DFT results

When the (10-11) Ni2Co3 surface in No. 166 (d_slab = 4.2 Å) is calculated with MACE-MPA-0 (machine-learned potential), the E_surf is 2.4 J/m².

When the (010) Al4InAs3Sb2 surface in No. 8 (d_slab = 8.4 Å) is calculated with DFT-HSE06, the E_surf is 0.6 J/m².

We ran DFT-r2SCAN on the (100) surface of GaSb in I-4m2 (5.5 Å film) and found that its E_surf is 0.2 J/m².

When the (010) LaCaO4 surface in No. 8 (d_slab = 4.0 Å) is calculated with MACE-MPA-0 (machine-learned potential), the E_surf is 0.7 J/m².

When the (11-20) Nb2Ta2CN3 surface in No. 164 (d_slab = 7.7 Å) is calculated with optB88-vdW (remark: doubtful: it includes the strain energy of another functional's geometry), the E_surf is 2.8 J/m².

We ran HISS on the (100) surface of TaCo3 in I4/mmm (7.2 Å film) (remark: doubtful: it includes the strain energy of another functional's geometry) and found that its E_surf is 1.6 J/m².

When the (010) CdAg2SiS3Se surface in No. 8 (d_slab = 7.8 Å) is calculated with MACE-MPA-0+D3(BJ) (machine-learned potential), the E_surf is 0.6 J/m².

When the (001) PdCs2H2 surface in No. 58 (d_slab = 16.3 Å) is calculated with DFT-PBEsol, the E_surf is 0.2 J/m².

When the (010) ordered Ba0.5Ca0.5O surface in No. 62 (d_slab = 7.3 Å) is calculated with DFT-PBEsol, the E_surf is 0.9 J/m².

When the (001) Cs3H2F surface in No. 71 (d_slab = 6.5 Å) is calculated with DFT-r2SCAN, the E_surf is 0.2 J/m².

We ran DFT-PBEsol on the (10-11) Ni6W7 surface in No. 166 (d_slab = 4.1 Å) and found that its E_surf is 3.3 J/m².

We ran DFT-PBEsol on the (100) AuCs3Ge4 surface in No. 59 (d_slab = 10.7 Å) and found that its E_surf is 0.3 J/m².